DFT results

* rhombohedral GeSnSTe (R3m), (11-20) surface, d_slab = 4.2 Å: HSE06@PBE electron affinity (EA) 3.57 eV
* trigonal Al2Pt4P3I3 (P3m1): PW91 DOS near E_F (about ±0.4 eV) 0.354 states/eV per atom
* orthorhombic indium arsenide (Imm2), (110) biaxial strain, ε_∥ = +3%: PBE lattice parameter a 4.283 Å, unit-cell parameter b 4.496 Å, c lattice constant 6.359 Å
* C54 TiGe2 (Fddd), (010) surface, 10.7 Å film: PBEsol avg. NN distance r_NN 2.596 Å, distance between the top and bottom atomic planes of the slab 9.745 Å, minimum distance between any two atoms 2.552 Å
* YSc2InN4 (R-3m), neutral In vacancy, 32-atom cell, from the pure elements: r2SCAN formation enthalpy 5.66 eV
* matlockite-type BaFCl (P4/nmm), (100) surface, d_slab = 6.5 Å: r2SCAN ionisation energy 6.04 eV
* rutile germanium dioxide (P4_2/mnm), (110) surface, d_slab = 12.5 Å: PBE electron affinity (EA) 6.14 eV
* monoclinic lithium hafnate (C2/m): LDA lattice parameter a 9.341 Å, unit-cell parameter b 4.123 Å, c lattice constant 3.150 Å, cell angle beta (conventional cell) 90.19 deg
* orthorhombic Ge2PBr (Pmn2_1), free-standing 2D crystal, 1-layer: PBE (remark: doubtful: it includes the strain energy of another functional's geometry) formation energy -0.24 eV atom⁻¹
* tetragonal ZrLiSiP (P4/nmm), (100) surface, d_slab = 5.3 Å: PBE computed E_gap 0.00 eV
* tetragonal WGeSi (P4/nmm), As_Si center, 1/8 substitution: PBEsol lattice parameter a 3.260 Å, c lattice constant 8.052 Å, ⟨d_NN⟩ (dopant site, 10-fold coordination) 2.668 Å, relative change in volume per atom 0.984 %
* Ga2In2Te2SeS, free-standing 2D crystal: PBE ionisation energy 5.54 eV
* trigonal Ga2SrH2 (P-3m1), (11-20) surface, d_slab = 8.9 Å: WC (remark: doubtful: it includes the strain energy of another functional's geometry) surface energy 1.11 J/m^2
* triclinic Al3GaSb4 (P1): PBE lattice parameter a 4.408 Å, unit-cell parameter b 7.623 Å, c lattice constant 7.626 Å
* low cristobalite (silica), neutral H_i center, Si-rich environment, 24 atoms per supercell: MACE-MPA-0 (machine-learned potential) formation enthalpy 2.38 eV
* monoclinic Sb4S3Te3 (Cm): PET-MAD-S 1.6+D3(BJ) (machine-learned potential) (remark: without LO-TO splitting) highest Γ-point phonon frequency 259 cm⁻¹
* 6H-zinc sulfide: HSE06@PBE computed minimum direct band gap 3.349 eV; vs lab value: band gap = 3.84 eV (6H)
* tetragonal Pb3SSeTe (I4mm): SevenNet-l3i5 (machine-learned potential) V/N 31.4 Å^3/atom
* monoclinic Ni2PtCoSi4 (Pm), Ga_Si center (site 2 of 4), x_Ga = 12.5%: PBEsol DOS near E_F (about ±0.4 eV) 0.295 states/eV per atom
* orthorhombic SiGe (Cmc2_1): PET-MAD-S 1.6 (machine-learned potential) mixing energy relative to Si and Ge in the P63/mmc structure 9.402 meV atom⁻¹
* rhombohedral chromium silicon telluride (R-3), free-standing 2D crystal, number of layers: 2: HSEsol ionisation energy 5.41 eV
* monoclinic Ag4SeTe (Pc): PET-MAD-S 1.6 (machine-learned potential) (remark: doubtful) V/N 22.0 Å^3/atom
* open-framework silicon (Si24) (Cmcm), neutral V_Si center (site 2 of 3), pure-element reservoirs, 36-atom supercell: PW91 (remark: doubtful: it includes the strain energy of another functional's geometry) formation enthalpy 3.77 eV
* GeCrTe3, Ga_Cr center in a sheet, 1/6 substitution: PBEsol ionisation energy 5.00 eV